{"compound": "one O2 molecule on suspended single-layer h-BN with a tetravacancy (one N plus its three neighbors) whose 6 edge atoms are substituted with O", "system": "at the equilibrium physisorption geometry", "method": "r2SCAN+rVV10", "centre-of-mass distance to the sheet's mid-plane [Å]": 2.24, "in-plane radial distance r of the center of mass from the defect center [Å]": 0.39, "acute angle between the molecule's axis and the sheet's normal [degrees]": 61, "sum of the net atomic Bader charges in the molecule [e]": -0.01, "shortest contact distance d_min from O in the molecule to B in the sheet [Å]": 3.24, "shortest distance from the molecule's O to the sheet's O [Å]": 3.11}
{"compound": "one H2 molecule on free-standing pristine graphene", "system": "at the equilibrium physisorption geometry", "method": "r2SCAN+rVV10", "centre-of-mass distance to the sheet's mid-plane [Å]": 3.00, "acute angle between the molecule's axis and the sheet's normal [degrees]": 87, "sum of the net atomic Bader charges in the molecule [e]": 0.00, "shortest contact distance d_min from H in the molecule to C in the sheet [Å]": 3.15, "H-H bond length in the molecule [Å]": 0.743, "maximum displacement d_max of any atom in the sheet [Å]": 0.01}
{"compound": "isolated O2 molecule on defect-free, free-standing hexagonal bilayer SiO2", "system": "activated complex for permeation", "method": "r2SCAN+rVV10", "centre-of-mass distance to the sheet's mid-plane [Å]": 1.90, "acute angle between the molecule's axis and the sheet's normal [degrees]": 0, "sum of the net atomic Bader charges in the molecule [e]": -0.03, "shortest distance from the molecule's O to the sheet's O [Å]": 2.70, "shortest contact distance d_min from O in the molecule to Si in the sheet [Å]": 3.07, "O-O bond length in the molecule [Å]": 1.225}